First-principles data

GGA-PBEsol gives Zn₄Cu₃Au (P4/mmm) a lowest zone-centre optic mode frequency (negative when imaginary) of 82.29 cm⁻¹.